DFT results

According to HSE, Ti4CoCu8Al3 in #123 (at 4 GPa) (remark: doubtful: the cell isn't fully relaxed) has a density of states within about 0.4 eV of the Fermi level of 0.398 states/eV per atom, a spin polarisation near the Fermi level of 7.02 % and a largest spin moment on one atom of 2.320 μB.
At the GGA-PBEsol level, Ca3Ti2O7 in #139 shows an energy of formation of -3.17 eV per atom. In the lab, Ca3Ti2O7 (Cmc21) shows a formation enthalpy of -3950.5 kJ/mol (298 K).